Q: What does r²SCAN+U shifted to the HSE06 gap give for orthorhombic iron antimonate (space group Cmmm, no. 65)?
A: The refractive index at long wavelengths is 2.10, the electronic permittivity is 4.42, the refractive index at 589 nm is 2.18, the birefringence at long wavelengths is 0.136, the birefringence at 589 nm is 0.142 and the Abbe number is 18.

Q: What does HSE give for rhombohedral La3Y5Se8 (space group R-3m, no. 166)?
A: The calculated band gap is 0.00 eV.

Q: What does r²SCAN+U give for rhombohedral BaNiCr2O8 (space group R-3, no. 148)?
A: The gap slope with pressure is -18.6 meV/GPa, the calculated gap slope with log volume is 1.01 eV, the calculated least direct gap slope with log volume is 0.94 eV, the log moment slope with log volume is -0.01 and the hydrostatic bulk modulus is 54.0 GPa.

Task: estimate the r²SCAN result for RhAu4 (space group I4/m).
Answer: field gradient Vzz (Rh) 2.07 ×10²¹ V/m² and field gradient's asymmetry (Rh) 0.00

Task: estimate the r²SCAN+rVV10 result for CH3N4NaO2 (space group P21/c).
Answer: nearest neighbours (O–H) 0.97 Å, nearest neighbours (N–H) 1.04 Å, nearest neighbours (C–O) 1.26 Å, nearest neighbours (N–N) 1.29 Å and nearest neighbours (Na–O) 2.34 Å

Task: estimate the r²SCAN result for tetragonal LaRuIrB2 (space group I-4m2, no. 119).
Answer: electrons per atom (filled shells, Ir 5d) 7.8, band centre from the Fermi level (filled shells, Ir 5d) -3.75 eV, electrons per atom (filled shells, B 2p) 2.4 and band centre from the Fermi level (filled shells, B 2p) -3.70 eV

Task: estimate the r²SCAN+rVV10 result for telluronevskite (Bi3TeSe2) (space group P-3m1, no. 164).
Answer: band centre from the Fermi level (filled shells, Te 5p) -2.97 eV, electrons per atom (filled shells, Se 4p) 4.4 and band centre from the Fermi level (filled shells, Se 4p) -3.27 eV

Task: estimate the r²SCAN+U result for monoclinic Rb3Ca2UO6 (space group C2/m, no. 12).
Answer: electrons per atom (filled shells, Rb 4p) 5.9, band centre from the valence band top (filled shells, Rb 4p) -11.45 eV, electrons per atom (filled shells, U 6d) 1.7, band centre from the valence band top (filled shells, U 6d) -3.58 eV, electrons per atom (filled shells, U 5f) 2.6 and band centre from the valence band top (filled shells, U 5f) -1.46 eV

Task: estimate the r²SCAN+U result for monoclinic Na3Cd2FeO6 (space group C2/m, no. 12).
Answer: largest spin moment within a sphere 2.96 μB

Q: What does r²SCAN give for cubic Nb6PtAu (space group Pm-3, no. 200)?
A: The wavelength (dip in reflectance) is 580 nm and the reflectance (dip in reflectance) is 63 %.

Task: estimate the r²SCAN+rVV10 result for CeErTe3 (space group Cmcm).
Answer: volume 32.6 Å³/atom

Q: What does r²SCAN+rVV10 give for rhombohedral Rb3LiU3S8 (space group R-3m, no. 166)?
A: The electron density of states mass is 6.4 m_e, the effective density of conduction states at 300 K is 4.1e+20 per cm³, the distance to the next conduction band of its spin is 0.02 eV, the distance to the conduction bottom of the other spin is 0.91 eV, the hole mass is 8.6 m_e and the hole density of states mass is 8.1 m_e.